DFT results

crystal	system	method	remark	stable charge with the Fermi level at the VBM of Si [e]	stable charge with the Fermi level at the CBM of Si [e]
complex of hydrogen with silicon-site nitrogen close to where Si3N4 meets (001)-oriented Si	4.3 angstroms inside the silicon from interface 1	HISS	one site in one model; shallow levels aren't counted; the passivant doesn't stay bonded at the defect	2	0.00
H_i close to the Si(001)–Al2O3 boundary	interface 1 (upper (001) face of Si, against Al2O3), 3.7 Å deep in Si, 2 bonded Si neighbours when charged +1, 1 when charged -1	hybrid DFT (HSE06)	one site in one model; shallow levels aren't counted; its depth differs with its charge	1	-1
V_Si defect near SiO2-covered Si(001) (model 3)	7.6 Å into the Si from interface 1, at a site bonded to 4 Si	DFT (r2SCAN)	one site in one model; shallow levels aren't counted	1	-2
interstitial H near the interface of Hf0.5Zr0.5O2/SiO2 on Si(001)	0.7 Å into the amorphous SiO2 from interface 2, the first interface of SiO2 with Hf0.5Zr0.5O2, bonded to 1 O at charge +1, bonded to 1 Hf + 1 Zr at charge -1	HISS	one site in one model; shallow levels aren't counted; its depth differs with its charge	1	-1
N on Si's site near the interface of Si4O5N2 on Si(001)	7.3 Å into the Si from interface 1	hybrid DFT (HSE06)	one site in one model; shallow levels aren't counted	1	-1
H_i close to the Si(001)–HfSiO4 boundary	interface 1 (upper (001) face of Si, against HfSiO4), 3.7 Å deep in Si, 2 bonded Si neighbours when charged +1, 1 when charged -1	TASK	one site in one model; shallow levels aren't counted; its depth differs with its charge	1	-1